At the DFT-r2SCAN level, thiospinel CuTi2S4 (Fd-3m) shows a shear modulus μ of 41 GPa and a modulus of elasticity in tension of 108 GPa.
According to DFT (LDA), Nb3Te4 (P63/m) has a shear modulus μ of 45 GPa and a modulus of elasticity in tension of 112 GPa.
At the r2SCAN+rVV10 level, Sr3Pt2 intermetallic (R-3) shows a shear modulus μ of 19 GPa and a modulus of elasticity in tension of 49 GPa.
At the r2SCAN+rVV10 level, InTeS (P21) shows a shear modulus μ of 8 GPa and a modulus of elasticity in tension of 21 GPa.
According to DFT-PBEsol, half-Heusler NiZnSb has a shear modulus μ of 42 GPa and a modulus of elasticity in tension of 113 GPa.
At the DFT-r2SCAN level, Mg4CuIn3 (P4/mmm) shows a shear modulus μ of 17 GPa and a modulus of elasticity in tension of 47 GPa.
According to r2SCAN+rVV10, scandium bismuth selenide (Sc2BiSe) (R-3m) has a shear modulus μ of 46 GPa and a modulus of elasticity in tension of 115 GPa.
According to r2SCAN+rVV10, dysprosium tin selenide (Dy3SnSe2) (Immm) has a shear modulus μ of 47 GPa and a modulus of elasticity in tension of 116 GPa.
At the DFT-r2SCAN level, roquesite (CuInS2) shows a shear modulus μ of 27 GPa and a modulus of elasticity in tension of 73 GPa.
At the DFT-r2SCAN level, bismuth magnesium oxide (BiMg2O4) (C2/m) shows a shear modulus μ of 56 GPa and a modulus of elasticity in tension of 145 GPa.
According to r2SCAN+rVV10, Zn5Te4Se (I-4) has a shear modulus μ of 26 GPa and a modulus of elasticity in tension of 67 GPa.
According to DFT-r2SCAN, Ca2AgSi3 (Fmmm) has a shear modulus μ of 49 GPa and a modulus of elasticity in tension of 119 GPa.
At the DFT-r2SCAN level, half-Heusler HfNiSn (F-43m) shows a shear modulus μ of 86 GPa and a modulus of elasticity in tension of 215 GPa. Experimentally, HfNiSn (F-43m) has a shear modulus of 65.9 GPa (half-Heusler, isotropic polycrystal, printed as c44, RUS) and a Young's modulus of 161.1 GPa (half-Heusler, polycrystal, RUS).
According to DFT-r2SCAN, ZnSnAsP (I212121) has a shear modulus μ of 39 GPa and a modulus of elasticity in tension of 99 GPa.
According to r2SCAN+rVV10, manganese indium aluminum sulfide (MnInAlS4) (R3m) has a shear modulus μ of 19 GPa and a modulus of elasticity in tension of 49 GPa.
According to r2SCAN+rVV10, Sc4SbTe3 (P-3m1) has a shear modulus μ of 41 GPa and a modulus of elasticity in tension of 103 GPa.